Simulation summary

Q: What does hybrid DFT (HSE06) give for substitutional sulfur on the tellurium site in SnCu2BeTe4 (I-4, #82) (1-in-16 replacement)?
A: The calculated max. energy gap near EF is 0.887 eV and the calculated gap between the highest occupied and lowest unoccupied levels is 0.887 eV.

Task: estimate the rev-vdW-DF2 result for Ge2SnClF7 (Cm, #8).
Answer: energy of mixing ΔE_mix (reference states: Ge2SnF8 and Ge2SnCl8, both in space group C2/m) 20.08 meV per atom